Simulation summary

tetragonal FePtNi2 intermetallic in P4/mmm by PET-OMat-S (machine-learned potential) -> elastic constant C44 129.1 GPa, Poisson's ratio (Hill average) 0.257, longitudinal speed of sound in a polycrystal 4.847 km/s, transverse speed of sound in a polycrystal 2.774 km/s, elastic Debye temperature 396.3 K
Lu2ZnPtO6 in C2/m by HSE06 -> calculated smallest direct gap 3.592 eV, hole mass (harmonic mean over directions) 1.606 m_e
monoclinic W5Te8 (tungsten telluride) in C2/m, -0.75% uniaxial strain along [001] by r2SCAN -> density of states within about 0.4 eV of the Fermi level 0.511 states/eV per atom, energy relative to the unstrained cell 0.513 meV/atom, uniaxial stress, positive in tension -0.936 GPa
Tl2O in R-3m, +1.5% uniaxial strain along [11-20] by r2SCAN+D3(BJ) -> calculated band gap 0.79 eV
tetragonal Y6In3O2 (yttrium indium oxide) in I4/mmm, +1.6% biaxial strain in the (001) plane by MACE-MPA-0 (machine-learned potential) -> volume 25.3 Å³/atom
rhombohedral Sr2CuGa intermetallic in R3m by PBEsol -> volume 32.2 Å³/atom
AlGaN2 in P3m1 by r2SCAN -> bulk modulus 204 GPa
monoclinic Ag2SrGeS3Se in P21 by PET-OMat-S (machine-learned potential) -> formation energy -0.73 eV/atom
BaAgAuSiTe3Se in P1 by PET-OMat-S (machine-learned potential) -> bulk modulus 23 GPa
MnIr2Si in Fm-3m by LDA -> density of states within about 0.2 eV of the Fermi level 0.889 states/eV per atom, mean Fermi velocity 2.412 10⁵ m/s, spin polarisation near the Fermi level -35.33 %, largest spin moment on one atom 3.321 μB
hexagonal Ti2PtAl3 intermetallic in P63/mmc, +3% biaxial strain in the (0001) plane by MS-B86bl (remark: doubtful) -> energy relative to the unstrained cell 20.09 meV/atom, mean in-plane stress, positive in tension 6.639 GPa
monoclinic Ag2InBi2 intermetallic in P21/m by PET-OMat-S (machine-learned potential) -> volume 26.7 Å³/atom